Calculations on the (100) surface of HfNb2Ga2 [P4/mbm] (10.5 Å film) with PET-OMAD-S (machine-learned potential) yield a surface energy σ of 2.41 J m-2.

Calculations on Mg$_{2}$AuAg [P4/mmm, #123] with PBEsol yield an electronic density of states near the Fermi level (within about 0.4 eV) of 0.284 states/eV per atom.

Calculations on a (100) film of WIr$_{3}$ (about 9 Å thick ({0001} on the underlying hexagonal axes), with Co for the outermost Ir) with HSE06 yield a computed VBM–CBM gap of 0.00 eV.

With PBEsol, we obtain for TiMnFeAl [F$\bar{4}$3m, #216] an electronic density of states near the Fermi level (within about 0.4 eV) of 0.849 states/eV per atom, a degree of spin polarisation around E$_{F}$ of -75.71 % and a maximum atom-resolved spin moment of 1.570 μ_B.